* NbZrV₂Se₈ [P2/m], pressurized to 1 GPa: r²SCAN+D3(BJ) a-axis length 6.060 Å, b-axis lattice constant 3.556 Å, c-axis length 11.88 Å, D_calc 5.954 g cm⁻³, average nearest-neighbour interatomic distance 2.548 Å, ⟨d_NN⟩ (Nb site, 6-fold coordination) 2.598 Å
* CrNi₆Sn [P4/mmm], +2% uniaxial deformation along [001]: GGA-PBEsol a-axis length 3.566 Å, c-axis length 7.298 Å, D_calc 9.356 g cm⁻³, average nearest-neighbour interatomic distance 2.476 Å, shortest bond length from Ni to its first coordination sphere 2.461 Å, largest Ni–ligand distance in the first coordination shell 2.645 Å